In diffusion along the coincidence interface of Cu(111) with Ru(0001), domain matching at 13:12 surface unit cells, 16.1° twist, Ru carrying strains of -2.7% and -2.7% / r2SCAN meta-GGA (remark: this method missed its lab check; an idealized interface) / vacancy-mediated migration barrier of substitutional In on Cu sites along [-101], as an In–vacancy pair: 0.93 eV / vacancy-mediated migration barrier of substitutional In on Cu sites along [1-21], as an In–vacancy pair: 0.93 eV